Within PET-MAD-S 1.6 (machine-learned potential), a tin-on-magnesium substitution (SnMg) in cubic MgRhSb (#216) (site fraction 1/8) is found to have a substitutional energy of -0.09 eV.

Within DFT (PBEsol), a tellurium-on-antimony substitution (TeSb) in rhombohedral Cs2K2Sb2Zn (#166) (site fraction 1/8) is found to have a substitutional energy of -0.22 eV.

A palladium-on-copper substitution (PdCu) in stannite Cu2Se4SnZn (site fraction 1/8) was studied in HSE06 hybrid DFT (remark: doubtful: it includes the strain energy of another functional's geometry), where its substitutional energy equals 1.09 eV.

Within r2SCAN-L, Bi substituting for As (next to 3 Ga and 1 In) in InGaAs2 (Pmm2) (1 in 12) (remark: doubtful: it includes the strain energy of another functional's geometry) is found to have a substitutional energy of 0.99 eV.

Within DFT-LDA, a mercury-on-cadmium substitution (HgCd) in cubic perovskite CdCsF3 (site fraction 1/7) (remark: doubtful: it includes the strain energy of another functional's geometry) is found to have a substitutional energy of 2.18 eV.

A nickel-on-iridium substitution (NiIr) (next to 12 Ir) in hexagonal CoIr3 (#187) (site fraction 1/27) was studied in r2SCAN meta-GGA, where its substitutional energy equals -0.12 eV.

Within SevenNet-l3i5 (machine-learned potential), an arsenic-on-tin substitution (AsSn) in tetragonal Si7Sn (#121) (site fraction 1/4) is found to have a substitutional energy of -0.08 eV.

A selenium-on-nitrogen substitution (SeN) (site 1 of 4) in monoclinic Hf3N2O3 (#8) (site fraction 1/8) was studied in DFT (PBEsol) (remark: doubtful: two programs disagree under PBEsol), where its substitutional energy equals 3.43 eV.

In substituting for Zn in Zn3Ga2Se6 (R3) (1 in 9) was studied in TM (remark: doubtful: it includes the strain energy of another functional's geometry), where its substitutional energy equals 1.47 eV.

A bismuth-on-calcium substitution (BiCa) in orthorhombic Ca2O4Sn (#55) (site fraction 1/8) was studied in vdW-DF (remark: doubtful: it includes the strain energy of another functional's geometry), where its substitutional energy equals 6.29 eV.

P substituting for Se (site 2 of 2) in Ti3S4Se2 (P3m1) (1 in 8) was studied in r2SCAN+D3(BJ), where its substitutional energy equals 1.84 eV.

An antimony-on-silicon substitution (SbSi) in andalusite (Al2O5Si) (site fraction 1/4) was studied in HSE06 hybrid DFT, where its substitutional energy equals 7.66 eV.

An yttrium-on-barium substitution (YBa) in orthorhombic BaHfO6Ti2 (#31) (site fraction 1/4) was studied in DFT (PBEsol), where its substitutional energy equals -0.58 eV.

A phosphorus-on-antimony substitution (PSb) in tetragonal Sb2SiZn (#122) (site fraction 1/32) was studied in PET-MAD-S 1.6 (machine-learned potential), where its substitutional energy equals -0.29 eV.

Within HSE06 hybrid DFT, a bismuth-on-mercury substitution (BiHg) in orthorhombic CdHgSTe (#24) (site fraction 1/8) (remark: doubtful: it includes the strain energy of another functional's geometry) is found to have a substitutional energy of 1.34 eV.

A selenium-on-sulfur substitution (SeS) (next to 1 Mg and 3 Zn) in monoclinic MgS2Te2Zn3 (#6) (site fraction 1/8) was studied in DFT-LDA (remark: doubtful: it includes the strain energy of another functional's geometry), where its substitutional energy equals 0.40 eV.